Computed values

[r²SCAN, quasi-harmonic to first order] Y3TaO7 (C2221): mean linear thermal expansion at 300 K by r2SCAN = 4.1 10⁻⁶/K, mean linear thermal expansion from 300 to 1000 K by r2SCAN = 5.1 10⁻⁶/K, mean Grüneisen parameter at 300 K by r2SCAN = 0.71, thermal pressure coefficient at 300 K by r2SCAN = 1.73 MPa/K